Simulation summary

* F on O's site in amorphous InGaZnO4 of low density (4.75 g/cm³), at an O site originally bonded to Zn at 2.06 Å, In at 2.07 Å, In at 2.09 Å: DD-PBE0 (remark: a learned potential made the glass; not checked against measurements; one site in one model) O vacancy filling energy relative to ½F₂ (q = 0 empty, q = +1 filled, EF at the CBM, negative if exothermic) -2.75 eV, O vacancy filling energy relative to ½F₂ (q = +2 empty, q = +1 filled, EF at the CBM, negative if exothermic) -5.14 eV